compound, system, theory, remark, O-N bond distance [angstrom], length of the O-Ru bond to the substrate [angstrom], height above the topmost non-hydrogen atom of the adsorbate-free surface [angstrom]
bare Ru(0001), "O atom (bonded to N, and to Ru of the surface) of intact adsorbed Co(CO)3(NO), coverage 0.99 per nm²", r²SCAN+rVV10, "partly dissociated, with a bond stretched by over 18%", 1.32, 2.10, 2.0